Computed values

An H atom (neighbours Zn at 1.64 Å (which has 3 O), Zn at 1.80 Å (3 O); nearest O at 2.69 and 2.81 Å) at interstitial H (charge -1; as H on metal; nearest metals Zn at 1.6 Å, Zn at 1.8 Å, Zn at 3.3 Å, Ga at 3.4 Å and Ga at 3.7 Å) in reduced-density amorphous InGaZnO4 (ρ = 5.24 g cm⁻³) was studied in r²SCAN (remark: such values missed their lab check, which had only other elements; a learned potential made the glass; usually not the lowest form at this charge; the sign means little, as η is near 1), where its quadrupole coupling C_Q of ²H equals 0.040 MHz and its field-gradient asymmetry η equals 0.92.

An H atom (of a hydroxyl; nearest O at 0.973 and 2.15 Å; its O has Zn at 1.98 Å (which has 5 O), In at 2.23 Å (5 O), In at 2.38 Å (6 O)) at interstitial H (charge -1; as a hydroxyl; nearest metals Zn at 2.4 Å, In at 2.6 Å, In at 2.6 Å, In at 3.0 Å and In at 3.0 Å) in In-Ga-Zn oxide (amorphous, 4:2:3 metal atomic ratio) was studied in r²SCAN (remark: such values missed their lab check, which had only other elements; a learned potential made the glass; it may ionize in a larger cell; metals trap two of the electrons, and in HSE06 such forms are almost never as stable as charge +1; includes a lasting rearrangement of the glass), where its quadrupole coupling C_Q of ²H equals 0.278 MHz and its field-gradient asymmetry η equals 0.07.

An H atom (of a hydroxyl; nearest O at 0.986 and 1.91 Å; its O has Ga at 2.07 Å (which has 5 O), In at 2.21 Å (6 O), In at 2.46 Å (5 O)) at interstitial H (charge -1; as a hydroxyl; nearest metals Ga at 2.5 Å, In at 2.7 Å, Ga at 2.8 Å, In at 3.0 Å and Zn at 3.1 Å) in In-Ga-Zn oxide (amorphous, 1:1:2 metal atomic ratio) was studied in r²SCAN (remark: such values missed their lab check, which had only other elements; a learned potential made the glass; the structure isn't a minimum in HSE06; metals trap two of the electrons, and in HSE06 such forms are almost never as stable as charge +1; includes a lasting rearrangement of the glass), where its quadrupole coupling C_Q of ²H equals 0.236 MHz and its field-gradient asymmetry η equals 0.04.

Within HSE06 on r²SCAN geometries, an H atom (of a hydroxyl; nearest O at 0.978 and 1.95 Å; its O has Zn at 2.02 Å (which has 5 O), Zn at 2.19 Å (4 O), In at 2.21 Å (5 O)) at interstitial H (charge +1; as a hydroxyl; nearest metals Zn at 2.3 Å, Ga at 2.5 Å, In at 2.7 Å, Zn at 2.8 Å and Ga at 3.0 Å) in In-Ga-Zn oxide (amorphous, 1:2:1 metal atomic ratio) (remark: such values missed their lab check, which had only other elements; a learned potential made the glass; includes a lasting rearrangement of the glass) is found to have a quadrupole coupling C_Q of ²H of 0.254 MHz and a field-gradient asymmetry η of 0.05.

Within LAK on r²SCAN geometries, an H atom (neighbours Ga at 1.56 Å (which has 3 O), Zn at 2.13 Å (4 O); nearest O at 2.59 and 2.66 Å) at interstitial H (charge -1; as H on metal; nearest metals Ga at 1.6 Å, Zn at 2.1 Å, In at 3.1 Å, Zn at 3.2 Å and In at 3.3 Å) in In-Ga-Zn oxide (amorphous, 3:1:2 metal atomic ratio) (remark: such values missed their lab check, which had only other elements; a learned potential made the glass; usually not the lowest form at this charge; includes a lasting rearrangement of the glass) is found to have a quadrupole coupling C_Q of ²H of 0.075 MHz and a field-gradient asymmetry η of 0.15.